Calculated properties

crystal & space group & case & theory & electronic density of states near the Fermi level (within about 0.4 eV) [states/eV per atom] \\
\hline
Mg-Y-Cu compound MgYCu & P$\bar{6}$2m & - & LDA & 0.859 \\
zirconium telluride Zr$_5$Te$_4$ & I4/m & cadmium at the zirconium position (Cd$_{Zr}$) (12-fold site), 1 in every 15 substituted & PBEsol & 0.562 \\